[DFT-r2SCAN] monoclinic Ba2C2Cl [C2/c]: ⟨d_NN⟩ (Cl site, 6-fold coordination) = 3.334 Å